First-principles data

Ac$_2$Ti$_2$O$_7$ in Cmc2$_1$
functional: r2SCAN meta-GGA
negative of the energy of reaction with solid silicon: 0.51 eV per Si atom
first-step mass gain due to Si uptake: 2.3 %

Ba2GdTaO6 in I4/m
functional: r2SCAN meta-GGA
negative of the energy of reaction with solid silicon: 0.78 eV per Si atom
first-step mass gain due to Si uptake: 7.3 %

Ra2LuNbO6 in Fm-3m
functional: r2SCAN meta-GGA
negative of the energy of reaction with solid silicon: 1.10 eV per Si atom
first-step mass gain due to Si uptake: 6.4 %